Calculated properties

r2SCAN predicts that GeSi3 (P2/m, #10) (ε_biax = -1.6% in the (100) plane) has a mean atomic volume of 20 Å^3/atom.
HSE06@PBE predicts that LaSi2NbO8 (I-4m2, #119) has a calculated bandgap of 4.3 eV.